First-principles data

At the HSE06-D3(BJ)//r2SCAN+rVV10 level, the reaction N2H4(g) → NH2* + NH2* (dissociative adsorption; NH2 goes to the N atom and NH2 to the In atom) at two top atoms that face each other across a trough (bare In and bare N) on clean InN(10-10) (1.61 nm² cell) (remark: not checked against measurements) shows an adsorption energy prior to reaction, negative for binding of -1.81 eV and an E(product) − E(separated reactants) of -1.80 eV.

At the r2SCAN+rVV10 level, the reaction O-Si(NCO)3* + NH3 → O-Si(NCO)2(NH2)* + HNCO (co-reactant's ligand exchange; following O-H* + Si(NCO)4 → O-Si(NCO)3* + HNCO; the grafted Si is bonded to one O of the surface) on α-cristobalite SiO2(101) with 4.9 single silanols per nm² (1.63 nm² cell) (remark: not checked against measurements; the reference surface relaxed to a lower form) shows an adsorption energy prior to reaction (negative values indicate binding) of -0.74 eV and an E_rxn at the preferred site among those considered (non-interacting reactants to non-interacting products) of 0.10 eV.